Simulation summary

According to r2SCAN, a pair made of La-site Ge and an O vacancy in hexagonal La₂O₃ (charge +1, on the O site with 4 La at 2.37 to 2.45 Å, atom: Ge with 3 O at 1.90 to 1.92 Å, part of the defect) has a Bader charge of Ge (ground state) of 1.22 e.
According to r²SCAN on r²SCAN+rVV10 geometries, a surface Ge atom (bonded to 4 Ge, and to Al of the adsorbate; 1.9 Å below the adsorbate-free surface's top heavy atom) beside the adsorbed product of the step AlMe2* → AlMe* + Me* (earlier: AlMe3 monomer dissociates at its bond to Me) on bare Ge(100), with buckled dimers (p(2×2)) (coverage 0.78 per nm²) (remark: the product may have lower forms) has a Bader charge of Ge (ground state) of -0.22 e and a Bader charge of Ge (with the core hole, counting its charge) of -0.54 e.